Simulation summary

amorphous Ga-Zn oxide (Ga:Zn = 2:1), Ga atom (with a share of the trapped electrons; neighbours O at 1.85, 1.86 and 1.86 Å; nearest metal Ga at 2.41 Å; 3.45 Å from the defect) at interstitial H (charge -1; as a hydroxyl; nearest metals Ga at 2.3 Å, Zn at 2.5 Å, Ga at 2.7 Å, Zn at 2.8 Å and Ga at 2.9 Å); HSE06 ΔSCF on r2SCAN geometries (remark: not checked against measurements; a learned potential made the glass; metals trap two of the electrons; without the cell's charged background, about 0.2 eV higher per unit of positive charge); Ga 2p core-level binding energy shift relative to the Ga average in the defect-free film -0.91 eV